Within DD-r2SCANH, H1 S1 Y1 (P6̄m2) (under biaxial strain of +1.6% in the (112̄0) plane) is found to have a calculated energy gap of 2.99 eV.